DFT results

## half-Heusler ScPdSb (F-43m)
PET-OMAD-S (machine-learned potential) results
remark: without LO-TO splitting
top optical phonon: 215 cm-1